We ran ωB97M-V//r2SCAN+rVV10 with a CCSD(T) cluster correction on the reaction Ga(CH3)2* + H* → GaCH3* + CH4(g) (elimination from an adsorbed fragment; the group's CH3 leaves with the other site's H) at the two atoms of one dimer (Ge-Ga(CH3)2 and Ge-H) on H-terminated Ge(001)-(2×1) except at the reaction site (surface cell area 2.56 nm²) (remark: not checked against measurements) and found that its activation energy barrier (Ea) is 1.98 eV and its reverse barrier from the adsorbed products is 1.41 eV. We ran RPBE//r2SCAN+rVV10 on the etch step (*O)2SiF2 + HF(g) + H2O(g) → (*O)SiF3 + *OH + H2O(g) (HF breaking the Si-O back bond, with H2O as the proton's relay; once the site has reacted with 1 HF) on amorphous SiO2 with 1.4 × 10¹⁴ free OH groups/cm² (Si site with initial bond lengths Si-F 1.58, 1.58 Å and Si-O 1.59, 1.60 Å, breaking the 1.60 Å bond, 1.45 nm² cell) (remark: r2SCAN+rVV10 missed its lab check on barriers; a higher saddle may lie on the way; one patch of a glass that a learned potential made; one site of one small amorphous model; the saddle covers only a later part of the step; the saddle may be that of another motion; the surface is metastable, as it has a lower form) and found that its activation barrier relative to the adsorbed reactants is 0.64 eV and its transition-state energy relative to the separated reactants is 0.08 eV. When the etch step (*N)2(*NH)SiCl + HF(g) + H2O(g) → (*N)2SiClF···*NH2 + H2O(g) (HF adding across the Si-N back bond (to *NH), with H2O as the proton's relay) on β-Si3N4(0001) with 6.0 NH2 and 6.0 NH per nm² (1.50 nm² cell) is calculated with HSE06-D3(BJ)//r2SCAN+rVV10 (remark: r2SCAN+rVV10 missed its lab check on barriers), the activation barrier relative to the adsorbed reactants is 1.72 eV, the transition-state energy relative to the separated reactants is 0.39 eV and the energy barrier for the reverse reaction, starting from an intermediate is 0.97 eV. When the reaction SiH2Cl* → SiH2* + Cl* (decomposition of an adsorbed fragment; the group's Cl moves to a surface Si atom that is three or more bonds from its site, and its Si atom bonds to a surface Si atom that is two bonds from its site) at the two atoms of one dimer (Si-SiH2Cl and Si-Cl) on Si(001)-(2×1) with no spectator adsorbates around the reaction site (surface cell area 2.36 nm²) is calculated with rev-vdW-DF2//r2SCAN+rVV10 (remark: r2SCAN+rVV10 missed its lab check on barriers; a state with two lone dangling bonds may have a lower, spin-polarized form; the reference surface relaxed to a lower form), the activation energy barrier (Ea) is 0.49 eV and the reverse barrier is 0.78 eV.